formula, space group, functional, magnetic moment [μB per atom], experiment
PbSb2O6-type CaSb₂O₆, -, HSE06, 0.00, -
monoclinic Co(SCN)₂, C2/m, r²SCAN, 0.00, -
spinel FeV₂O₄, -, r²SCAN+U, 0.00, saturation moment per atom = 0.151 μB (spinel)
Li3CaGa2, C2/m, PBEsol, 0.00, -